LAK on r2SCAN geometries run on amorphous InGaZnO4 (cooled at 3 K/ps), O atom (bonded to 3 In and 1 Ga; 2.53 Å from the defect) at an O vacancy holding one H (charge -1; as H on metal; the missing O was bonded to 2 In and 1 Zn; nearest metals In at 1.8 Å, In at 1.8 Å, Zn at 2.0 Å, Ga at 3.0 Å and Ga at 3.4 Å) (remark: such values missed their lab check; a learned potential made the glass; metals trap two of the electrons, and in HSE06 such forms are almost never as stable as charge +1) finished: ¹⁷O quadrupolar coupling constant C_Q = -3.07 MHz